DFT results

gas-phase dissociative electron attachment e⁻ + Ir(Me-amd)(CO)2 → Ir(Me-amd)(CO)⁻ (rearranged) + CO, Me-amd: N,N'-dimethylacetamidinato by r2SCAN-D4//ωB97X-D3(BJ) (remark: not checked against measurements) -> thermodynamic threshold (T = 0 K) 1.80 eV
gas-phase dissociative electron attachment e⁻ + ZrMe2 → ZrMe + CH3⁻ by r2SCAN-D4//ωB97X-D3(BJ) (remark: not checked against measurements; a ground state's spin is unsure) -> thermodynamic threshold (T = 0 K) 3.07 eV
gas-phase dissociative electron attachment e⁻ + EtCp → C5H4⁻ (SMILES [C]1C=CC=C1) + C2H5, parent molecule: ethylcyclopentadienyl radical by B2GP-PLYP-D3(BJ)//ωB97X-D3(BJ) (remark: not checked against measurements) -> thermodynamic threshold (T = 0 K) 2.61 eV
gas-phase dissociative ionization e⁻ + Mg(NH2)(NEt2) → Mg(NEt2)⁺ (rearranged) + NH2 + 2 e⁻ by B2GP-PLYP-D3(BJ)//ωB97X-D3(BJ) (remark: not checked against measurements) -> thermodynamic threshold (T = 0 K) 10.16 eV
electron-impact fragmentation of Ru(CO)3(PH3) gas into the anion Ru(CO)2(PH3)⁻ and the cation CO⁺ by r2SCAN-D4//ωB97X-D3(BJ) (remark: not checked against measurements) -> thermodynamic threshold (T = 0 K) 14.40 eV
the gas-phase dissociative electron attachment e⁻ + WF(OH) → W(OH) + F⁻ by PBE0-D3(BJ)//ωB97X-D3(BJ) (remark: not checked against measurements; a ground state's spin is unsure) -> thermodynamic threshold (T = 0 K) 3.01 eV
gas-phase DEA channel SnCl4(thf) + e⁻ → SnCl4⁻ + THF, thf: tetrahydrofuran by PBE0-D3(BJ)//ωB97X-D3(BJ) (remark: not checked against measurements) -> thermodynamic threshold (T = 0 K) -2.00 eV
the gas-phase dissociative electron attachment e⁻ + Sb(NMe2)2 → Sb(NMe2)⁻ + NMe2 by PBE0-D3(BJ)//ωB97X-D3(BJ) (remark: not checked against measurements) -> thermodynamic threshold (T = 0 K) 0.99 eV
the gas-phase ion-pair formation e⁻ + BHCl → BCl⁺ + H⁻ + e⁻ by B2GP-PLYP-D3(BJ)//ωB97X-D3(BJ) (remark: not checked against measurements) -> thermodynamic threshold (T = 0 K) 12.00 eV
dissociative ionization of gas-phase SiHI by electron impact to give SiH⁺ + I + 2e⁻ by PBE0-D3(BJ)//ωB97X-D3(BJ) (remark: not checked against measurements) -> thermodynamic threshold (T = 0 K) 11.13 eV
gas-phase ion-pair formation e⁻ + SiF3(NHtBu) → SiF3⁻ + NHtBu⁺ (rearranged) + e⁻ by PBE0-D3(BJ)//ωB97X-D3(BJ) (remark: not checked against measurements) -> thermodynamic threshold (T = 0 K) 7.33 eV
appearance of F⁺ from gaseous InF(NH2) under electron impact (co-products: In(NH2) + 2 e⁻) by B2GP-PLYP-D3(BJ)//ωB97X-D3(BJ) (remark: not checked against measurements) -> thermodynamic threshold (T = 0 K) 20.41 eV